{"compound": "N3 Nb1 Zr3", "space_group": "Cmcm", "system": "(0 0 1) face, thickness t = 9.2 Å", "method": "r2SCAN meta-GGA", "E_vac − E_F [eV]": 2.97}